First-principles data

* (100)-oriented germanium (2×1 surface, 1 SH + 1 H on each dimer, all SH on one side of the dimer row), etch step (*Ge)2(*GeH)Ge(SH) + HCl(g) → (*Ge)2(*GeH)GeCl + H2S(g) (HCl replacing SH), at the Ge initially bonded to S at 2.27 Å and to Ge at 2.45, 2.46 and 2.51 Å, breaking its 2.27 Å bond, 1.28 nm² cell: r²SCAN+rVV10 (remark: not checked against measurements) E<sub>ads</sub> = E(surface + reactant) − E(surface) − E(reactant) -0.39 eV, net energy change from isolated reactants to isolated products -0.19 eV, reaction energy before product desorption (relative to isolated reactants) -0.39 eV, desorption energy of the gas-phase product 0.20 eV
* α-cristobalite SiO2(101) with 4.9 single silanols per nm², reaction O-H* + Si(NMe2)4 → O-Si(NMe2)3* + HNMe2 (first ligand exchange), 1.63 nm² cell: HSE06-D3(BJ)//r²SCAN+rVV10 with a ωB97M-V cluster correction (remark: not checked against measurements) E(pre-reaction complex) − E(surface) − E(gas-phase reactant) -1.02 eV, net energy change from isolated reactants to isolated products -1.39 eV, reaction energy ΔE<sub>r</sub> before product desorption, referenced to the separated reactants -1.69 eV, desorption energy of the gas-phase product 0.30 eV